NiRuMoW in Pmmm, no. 47, neutral Ni-on-W antisite defect (Ni_{W}), cell size N_atoms = 32 | hybrid DFT (HSE06) | density of states within about 0.4 eV of the Fermi energy 0.487 states/eV per atom
NbFeF6 in Fm-3m, no. 225, neutral Nb vacancy (V_{Nb}), cell size N_atoms = 32 | TASK | density of states within about 0.4 eV of the Fermi energy 0.289 states/eV per atom | DOS spin polarization near EF -100 % | M_tot per cell 17 μ_B | largest single-site spin moment (m_max) 4.204 μ_B
Al9CaSr2 in R-3m, no. 166, substitutional Y impurity at the Sr site (Y_{Sr}), 1/8 substitution | rev-vdW-DF2 | density of states within about 0.4 eV of the Fermi energy 0.409 states/eV per atom
Ga5Al7 in C2/m | vdW-DF-cx | density of states within about 0.4 eV of the Fermi energy 0.398 states/eV per atom
GaRh2BaAs in I4mm, no. 107, substitutional Al impurity at the Ga site (Al_{Ga}), 1/5 substitution | DFT (PBEsol) | density of states within about 0.4 eV of the Fermi energy 0.373 states/eV per atom
Al3Ga2RuSc3 in P31m, no. 157, neutral H in an interstitial position (H_{i}), cell size N_atoms = 27 | DFT (r2SCAN) | density of states within about 0.4 eV of the Fermi energy 0.425 states/eV per atom
Pt3TiSe8 in P2/m, no. 10 | r²SCAN+D3(BJ) | density of states within about 0.4 eV of the Fermi energy 0.257 states/eV per atom
MoNbS2Se2 in P-1, no. 2, neutral Se-on-S antisite defect (Se_{S}) (next to 2 Mo and 1 Nb), cell size N_atoms = 24 | GFN1-xTB (tight binding) | density of states within about 0.4 eV of the Fermi energy 0.667 states/eV per atom
Bi2In2Zr3Hf5 in Imm2, no. 44 | DFT (r2SCAN) | density of states within about 0.4 eV of the Fermi energy 0.651 states/eV per atom | energy of mixing ΔE_mix (reference states: Hf4InBi and Zr4InBi, both in space group Cmmm) 1.435 meV/atom
Cr2Ti2C3N in R-3m, no. 166, neutral C vacancy (V_{C}) (next to 6 Cr), cell size N_atoms = 32 | r²SCAN+rVV10 | density of states within about 0.4 eV of the Fermi energy 0.461 states/eV per atom | DOS spin polarization near EF 30.86 % | M_tot per cell 12.18 μ_B | largest single-site spin moment (m_max) 1.874 μ_B
TiCoNiCu in F-43m, Pt substituting for Ni, 1 in 8 | HSEsol | density of states within about 0.4 eV of the Fermi energy 0.327 states/eV per atom
Al6CoFe5 in Cmmm, no. 65 | r²SCAN+rVV10 | density of states within about 0.4 eV of the Fermi energy 0.548 states/eV per atom | DOS spin polarization near EF -25.63 % | largest single-site spin moment (m_max) 2.301 μ_B
Ga3Cu4PtY2 in P-4m2, no. 115, substitutional La impurity at the Y site (La_{Y}), 1/8 substitution | DFT (PBEsol) | density of states within about 0.4 eV of the Fermi energy 0.530 states/eV per atom
CdNi4Pr in F-43m, no. 216, substitutional Hg impurity at the Cd site (Hg_{Cd}), 1/4 substitution | BEEF-vdW | density of states within about 0.4 eV of the Fermi energy 2.810 states/eV per atom | M_tot per cell 0.012 μ_B | largest single-site spin moment (m_max) 0.015 μ_B
Hf2ZrN in Pnna, neutral N vacancy, 32-atom cell | r²SCAN+SOC | density of states within about 0.4 eV of the Fermi energy 0.590 states/eV per atom
PtIn2 in Fm-3m | r²SCAN-L | density of states within about 0.4 eV of the Fermi energy 0.382 states/eV per atom